Q: What does PBEsol on HSE06 geometries give for Sn on Y's site in cubic Y2O3 (Ia-3) (charge 0, spin 1/2, on the Y site with 6 O at a mean 2.28 Å, about S6 symmetry, nucleus: Y with 6 O at 2.25 to 2.33 Å, 3.51 Å from the atom with the most spin, mean of 6 alike) (remark: this charge is never the stable one; the isotropic part lacks core polarization)?
A: The isotropic ⁸⁹Y hyperfine coupling a is -3.53 MHz and the axial ⁸⁹Y hyperfine coupling b (A∥ = a + 2b) is -0.10 MHz.